- Sr2PdO3 (Immm): an optimally tuned hybrid with spin-orbit coupling calculated band gap Eg 2.37 eV
- CuZr4Sc3Si5AsS5 (Cmcm, No. 63): r2SCAN calculated band gap Eg 0.00 eV
- HgMg2S3 (Cmc21, No. 36): HSE06 calculated band gap Eg 3.02 eV
- ZrPtBa3S6 (C2/c, No. 15): HSE06 calculated band gap Eg 2.21 eV
- β-gold monoselenide: HSE06 calculated band gap Eg 0.16 eV [measured: band gap = 0.6 eV (α, bulk)]
- NiV (Pmm2, No. 25): r2SCAN calculated band gap Eg 0.00 eV
- Al2GaRu4CsGe (P4/nmm, No. 129): r2SCAN+rVV10 calculated band gap Eg 0.00 eV
- Ni27Os2O30 (P-1): r2SCAN+U calculated band gap Eg 0.68 eV
- Yb5P3O13H (P63, No. 173): HSE06 calculated band gap Eg 2.12 eV
- Ba8Zr3TiSe4S12 (Cmmm): HSE06 calculated band gap Eg 1.03 eV
- Al5SbAs4 (I-4, No. 82): DD-RSH-CAM with spin-orbit coupling calculated band gap Eg 1.94 eV
- MgTa2N4 (Cmcm): r2SCAN calculated band gap Eg 0.78 eV